First-principles data

compound & space group & case & method & remark & ideal hydrostatic tensile strength (first maximum of the true stress) [GPa] & mean linear strain ε_eng at σ_peak [%] \\
\hline
Al2 O3 & #167 & corundum structure, under hydrostatic tension & PBEsol & not checked against measurements; in r2SCAN an instability sets in before the peak & 39.7 & 12 \\